{"formula": "La4Sb2PTe", "sg": "P2/m", "xc": "r2SCAN+rVV10", "La 5d PDOS per atom integrated over occupied states": 2.0, "La 4f PDOS per atom integrated over occupied states": 0.2, "occupied La 4f band centre relative to EF [eV]": -1.95, "Sb 5s PDOS per atom integrated over occupied states": 1.5, "occupied Sb 5s band centre relative to EF [eV]": -8.98, "Sb 5p PDOS per atom integrated over occupied states": 3.7}
{"formula": "monoclinic Sc₂CrMn₃", "sg": "C2", "xc": "r2SCAN", "Sc 3d PDOS per atom integrated over occupied states": 1.9, "occupied Sc 3d band centre relative to EF [eV]": -1.35, "Cr 3d PDOS per atom integrated over occupied states": 5.0, "occupied Cr 3d band centre relative to EF [eV]": -2.12, "Mn 3d PDOS per atom integrated over occupied states": 5.6, "occupied Mn 3d band centre relative to EF [eV]": -3.05}
{"formula": "tetragonal Ca₂SnBi₄", "sg": "I4/mmm", "xc": "r2SCAN+rVV10", "Sn 5s PDOS per atom integrated over occupied states": 1.8, "occupied Sn 5s band centre relative to EF [eV]": -6.90, "Sn 5p PDOS per atom integrated over occupied states": 2.6, "occupied Sn 5p band centre relative to EF [eV]": -3.00, "Bi 6s PDOS per atom integrated over occupied states": 1.9, "occupied Bi 6s band centre relative to EF [eV]": -10.89}
{"formula": "RbZn2P3O10", "sg": "C2/c", "xc": "r2SCAN", "O 2p PDOS per atom integrated over occupied states": 5.1, "VBM-referenced center of mass of the occupied O 2p partial DOS [eV]": -2.95}
{"formula": "LaEuCuO4", "sg": "I4mm", "xc": "r2SCAN+U", "La 5d PDOS per atom integrated over occupied states": 1.2, "VBM-referenced center of mass of the occupied La 5d partial DOS [eV]": -2.52, "La 4f PDOS per atom integrated over occupied states": 0.2, "VBM-referenced center of mass of the occupied La 4f partial DOS [eV]": -1.50, "Eu 5d PDOS per atom integrated over occupied states": 1.2, "VBM-referenced center of mass of the occupied Eu 5d partial DOS [eV]": -2.58}
{"formula": "monoclinic LaAcInN₃", "sg": "P2₁/m", "xc": "r2SCAN", "In 5p PDOS per atom integrated over occupied states": 1.0, "VBM-referenced center of mass of the occupied In 5p partial DOS [eV]": -2.73, "Ac 6d PDOS per atom integrated over occupied states": 1.3, "VBM-referenced center of mass of the occupied Ac 6d partial DOS [eV]": -2.36, "Ac 5f PDOS per atom integrated over occupied states": 0.5, "VBM-referenced center of mass of the occupied Ac 5f partial DOS [eV]": -2.04}
{"formula": "orthorhombic Ni₂ZrGe", "sg": "Cmcm", "xc": "r2SCAN", "Ge 4p PDOS per atom integrated over occupied states": 3.2, "occupied Ge 4p band centre relative to EF [eV]": -3.88}
{"formula": "AgNi5Te8", "sg": "F-43m", "xc": "r2SCAN", "Ag 4d PDOS per atom integrated over occupied states": 9.8, "occupied Ag 4d band centre relative to EF [eV]": -5.32, "Ni 3d PDOS per atom integrated over occupied states": 8.8, "occupied Ni 3d band centre relative to EF [eV]": -2.37, "Te 5s PDOS per atom integrated over occupied states": 1.9, "occupied Te 5s band centre relative to EF [eV]": -11.95}
{"formula": "UGeH", "sg": "Cmcm", "xc": "r2SCAN", "U 6d PDOS per atom integrated over occupied states": 2.5, "occupied U 6d band centre relative to EF [eV]": -3.66, "U 5f PDOS per atom integrated over occupied states": 3.1, "occupied U 5f band centre relative to EF [eV]": -0.66, "Ge 4s PDOS per atom integrated over occupied states": 1.2, "occupied Ge 4s band centre relative to EF [eV]": -8.94}
{"formula": "rhombohedral Sb₃AsTe₃", "sg": "R3̄m", "xc": "r2SCAN+rVV10", "As 4p PDOS per atom integrated over occupied states": 3.3, "occupied As 4p band centre relative to EF [eV]": -3.51, "Te 5s PDOS per atom integrated over occupied states": 1.9, "occupied Te 5s band centre relative to EF [eV]": -11.84, "Te 5p PDOS per atom integrated over occupied states": 4.2, "occupied Te 5p band centre relative to EF [eV]": -3.39}
{"formula": "orthorhombic La₂AuIn₃", "sg": "Pmm2", "xc": "r2SCAN", "In 5s PDOS per atom integrated over occupied states": 1.1, "occupied In 5s band centre relative to EF [eV]": -5.90, "In 5p PDOS per atom integrated over occupied states": 2.1, "occupied In 5p band centre relative to EF [eV]": -2.27}
{"formula": "hexagonal YFe", "sg": "P6₃/mmc", "xc": "r2SCAN+rVV10", "Y 4d PDOS per atom integrated over occupied states": 2.0, "occupied Y 4d band centre relative to EF [eV]": -1.53, "Fe 3d PDOS per atom integrated over occupied states": 6.9, "occupied Fe 3d band centre relative to EF [eV]": -1.92}